DFT results

| crystal | symmetry | case | theory | remark | result | lab value |
|---|---|---|---|---|---|---|
| gallium oxide | C2/c | in the Ru₂O₃ lattice | HSE06+D3(BJ) | - | calculated E_gap 3.23 eV | unstrained Ga2O3 (C2/m): band gap = 4.9 eV (bulk) |
| α-GeTe | R3m | -1.2% uniaxial strain along [0001] | PET-MAD-S 1.6 (machine-learned potential) | without LO-TO splitting | ω_max(Γ) 144 cm^-1 | unstrained GeTe (rhombohedral, R3m): highest zone-centre phonon = 122 cm⁻¹ (A1 mode, Raman) |
| elpasolite cesium sodium indium chloride | - | - | PBEsol | - | polycrystalline Poisson's ratio ν (Hill average) 0.267; longitudinal sound velocity vl (polycrystalline) 3.290 km/s; aggregate shear-wave velocity VS 1.855 km/s; Debye characteristic temperature from elastic data 200.5 K | - |
| WTi₄C₅ | R3̄m | (101̄0) in-plane biaxial strain of +1% | PBE | - | εzz (z normal to the (101̄0) plane) -0.521 % | - |